Within r2SCAN, monoclinic NiAuZn (space group P2_1/m) is found to have a color coordinate L* of 82, an a* value of -2, a b* (CIELAB color) of 3 and a metric chroma C*ab of 4. Y2ZrRhPt2Zn3 (space group Amm2) was studied in r2SCAN, where its color coordinate L* equals 77, its a* value equals 3, its b* (CIELAB color) equals 4 and its metric chroma C*ab equals 5.